DFT results

| crystal | case | functional | remark | result |
|---|---|---|---|---|
| step in which adsorbed CH2C(C)CH and adsorbed O react to give adsorbed CHC(C)CH and adsorbed OH on Mo(111) | - | harmonic transition-state theory on rev-vdW-DF2 | this method missed its lab check on barriers | log10 of the forward rate constant in s⁻¹ (200 °C, per site at unit coverages) -2.3; log10 of the forward rate constant in s⁻¹ (300 °C, per site at unit coverages) 0.4; log10 of the forward rate constant in s⁻¹ (400 °C, per site at unit coverages) 2.3; log10 of the backward rate constant in s⁻¹ (300 °C, per site at unit coverages) 3.9 |
| reaction NH3* → NH2* + H* on Ru(0001) precovered with 1.3 dmbd per nm² | 1.59 nm² cell, dmbd: 2,3-dimethylbutadiene | harmonic transition-state theory on rev-vdW-DF2 | this method missed its lab check on clean surfaces' barriers | log10 of the forward rate constant in s⁻¹ (200 °C) 2.6; log10 of the forward rate constant in s⁻¹ (300 °C) 4.4; log10 of the forward rate constant in s⁻¹ (400 °C) 5.7; log10 of the backward rate constant in s⁻¹ (300 °C, per site at unit coverages) 2.3 |
| surface reaction CCHCH2CCCHCHC_ads → CCH2CHC_ads + CCHCHC_ads over Rh(211) | - | harmonic transition-state theory on rev-vdW-DF2 | this method missed its lab check on barriers | log10 of the forward rate constant in s⁻¹ (200 °C) -3.6; log10 of the forward rate constant in s⁻¹ (300 °C) -0.7; log10 of the forward rate constant in s⁻¹ (400 °C) 1.4; log10 of the backward rate constant in s⁻¹ (300 °C, per site at unit coverages) -1.6 |
| step in which adsorbed CH3OH and adsorbed F react to give adsorbed CH3O and adsorbed HF on Ir(111) | - | harmonic transition-state theory on RPBE//rev-vdW-DF2 | a lower minimum lies just before the saddle | log10 of the forward rate constant in s⁻¹ (200 °C, per site at unit coverages) 12.5; log10 of the forward rate constant in s⁻¹ (300 °C, per site at unit coverages) 12.8; log10 of the forward rate constant in s⁻¹ (400 °C, per site at unit coverages) 13.0 |